GGA-PBE run on Fe3PtNi3 (R3m) finished: mean density of states in a window of roughly ±0.2 eV centred on E_F = 0.967 states/eV per atom, spin polarisation in the vicinity of the Fermi level = -64.79 %, highest spin magnetic moment among all atomic sites = 2.766 Bohr magnetons
PBE+D3(BJ) run on trigonal IrTe2, uniaxial [11-20] strain of +2.25% finished: mean density of states in a window of roughly ±0.2 eV centred on E_F = 0.565 states/eV per atom, avg. Fermi velocity v_F = 5.988 10⁵ m/s, strain-induced change in total energy = 2.981 meV atom⁻¹, σ (uniaxial, tension positive) = 1.832 GPa
GGA-PBEsol run on yttrium tantalum copper silicide YTaCu2Si4 (P4mm), +1.6% biaxial strain parallel to (110) finished: mean density of states in a window of roughly ±0.2 eV centred on E_F = 0.275 states/eV per atom, strain-induced change in total energy = 6.424 meV atom⁻¹, average in-plane normal stress (+ tensile, − compressive) = 4.127 GPa
optB88-vdW run on WPt (P4/mmm), -1.5% uniaxial strain along [110] finished: mean density of states in a window of roughly ±0.2 eV centred on E_F = 0.723 states/eV per atom, avg. Fermi velocity v_F = 4.594 10⁵ m/s, strain-induced change in total energy = 2.297 meV atom⁻¹, σ (uniaxial, tension positive) = -3.009 GPa
GGA-PBEsol run on iron cobalt nickel boride FeCo2NiB2 (Cm), +2% biaxial strain parallel to (001) finished: mean density of states in a window of roughly ±0.2 eV centred on E_F = 1.042 states/eV per atom, spin polarisation in the vicinity of the Fermi level = -47.65 %, highest spin magnetic moment among all atomic sites = 2.033 Bohr magnetons
GGA-PBE run on Nb-Sn compound Nb3Sn (P63/mmc) finished: mean density of states in a window of roughly ±0.2 eV centred on E_F = 1.195 states/eV per atom
r²SCAN run on gold copper antimonide AuCuSb (Pmm2) finished: mean density of states in a window of roughly ±0.2 eV centred on E_F = 0.340 states/eV per atom
r2SCAN+rVV10 run on tin niobium telluride SnNbTe4 (P-6m2), P = 4 GPa finished: mean density of states in a window of roughly ±0.2 eV centred on E_F = 0.824 states/eV per atom